Computed values

Ta diffusion in fcc Ir (bulk); r2SCAN (remark: this method missed its lab check); energy of the substitutional Ta above the most stable state of Ta there: 0.00 eV; energy of the pair of substitutional Ta and a vacancy on Ir sites above the most stable state of Ta there: 1.54 eV
Ta diffusion along the Σ5(310)[001] STGB in fcc Rh; RPBE (remark: the same calculation in r2SCAN missed its lab check); energy of the substitutional Ta above the most stable state of Ta there: 0.00 eV; energy of the pair of substitutional Ta and a vacancy on Rh sites above the most stable state of Ta there: 1.24 eV; energy of the Ta interstitial or interstitialcy above the most stable state of Ta there: 0.99 eV